[B3LYP-D4/C-PCM] the intermediate in the aqueous oxidation of the Si-Ge bond of Si(GeH3)(OH)2-GeH3 (a cluster model of SiGe) by HO2⁻, 1 further explicit water, etchant at 1 mol/L, multistep oxidation; at this point: adduct: Si–Ge_LG distance (LG: leaving group) = 2.445 angstrom
[B3LYP-D4/C-PCM] the third intermediate in the aqueous cleavage of the Si-Ge bond of SiH2(GeH3)-GeH3 (a cluster model of SiGe) by F⁻, 1 further explicit water, etchant at 1 mol/L, associative path; at this point: with the bond broken and a new group on the center: Si–Ge_LG distance (LG: leaving group) = 4.662 angstrom
[B3LYP-D4/C-PCM] Int-1 of uncatalysed aqueous hydrolysis of Si–Ge in the SiGe model cluster Si(OH)F2–GeH3, 3 further explicit waters, in pure water, associative path; at this point: adduct: Si–Ge_LG distance (LG: leaving group) = 2.394 angstrom
[B3LYP-D4/C-PCM] second transition state in the aqueous cleavage of the Si-Ge bond of SiH2(OH)-GeH3 (a cluster model of SiGe) by HF2⁻ with NH4⁺, 3 further explicit waters, etchant at 1 mol/L, its parts already together, associative path; at this point: Si-Ge breaks: Si–Ge_LG distance (LG: leaving group) = 3.410 angstrom, absolute value of the imaginary frequency = 56 cm-1
[B3LYP-D4/C-PCM] first transition state of Si-Ge bond scission in SiH(GeH3)(OH)-GeH3 (cluster model of SiGe) by acid hydrolysis with H3O⁺ in water, 3 further explicit waters, etchant at 1 mol/L, direct path with no adduct; at this point: Si-O forms, Si-Ge breaks and H transfer: Si–Ge_LG distance (LG: leaving group) = 3.350 angstrom, absolute value of the imaginary frequency = 53 cm-1, length of the forming Si–O bond = 1.699 angstrom, attack angle relative to the bond to the leaving group = 177 °
[B3LYP-D4/C-PCM] third transition state in the aqueous oxidation of the Si-Ge bond of Si(OH)3-Ge(SiH3)3 (a cluster model of SiGe) by HO2⁻, 3 further explicit waters, etchant at 1 mol/L, multistep oxidation; at this point: Ge-O forms and O-O breaks: Si–Ge_LG distance (LG: leaving group) = 4.853 angstrom, absolute value of the imaginary frequency = 424 cm-1
[B3LYP-D4/C-PCM] TS2 for H3PO4-assisted Si–Ge hydrolysis of SiH2(OH)-GeH3 (SiGe cluster model) in water, 3 further explicit waters, etchant at 1 mol/L, direct path with no adduct; at this point: H transfer: Si–Ge_LG distance (LG: leaving group) = 4.486 angstrom, absolute value of the imaginary frequency = 690 cm-1